First-principles data

Crystal, System, Functional, Remark, Result
amorphous InGaZnO_x (In/Ga/Zn molar ratio 3/1/1), "O atom (bonded to 3 In and 1 Zn at 2.04 to 2.20 Å), defect-free, melt-quenched sample 1", r2SCAN, such values missed their lab check; a learned potential made the glass, ¹⁷O quadrupolar coupling constant C_Q 1.64 MHz; electric field gradient asymmetry parameter 0.33
gas-phase reaction MoCp(allyl)(CO)2 + H2 → MoCpH(CO)2 + propene, -, CCSD(T)//PBE0-D3(BJ), not checked against measurements; oxidative addition wasn't searched, "Δ‡H (one step, 298 K, from separated reactants) 226.6 kJ mol⁻¹"